## HfTaSe (space group P4/nmm, No. 129), (001) slab
optB86b-vdW results
γ_surf: 0.29 J/m2

## LaNiSb₂ (space group P4/nmm, No. 129), (201) slab, nonmagnetic calculation
r2SCAN+rVV10 results
remark: perhaps lowered by a distortion
γ_surf: 0.99 J/m2

## Zr3Cd4 (space group I4/mmm), (001) surface
r2SCAN+rVV10 results
γ_surf: 1.16 J/m2

## NbSe (space group P6₃/mmc, No. 194), (20-21) slab
r2SCAN+rVV10 results
remark: perhaps lowered by a distortion
γ_surf: 0.73 J/m2

## Pr₂CuGa₃ (space group P3m1, No. 156), (01-12) slab
r2SCAN results
γ_surf: 1.02 J/m2

## Bi₂Sb₂Te₃Se₃ (space group R3m, No. 160), (0001) slab
r2SCAN+rVV10 results
γ_surf: 0.17 J/m2

## trigonal Mg₃As₂, (10-11) slab
r2SCAN+rVV10 results
γ_surf: 0.68 J/m2

## YAgSnSb (space group P4/nmm, No. 129), (104) slab
r2SCAN results
γ_surf: 0.82 J/m2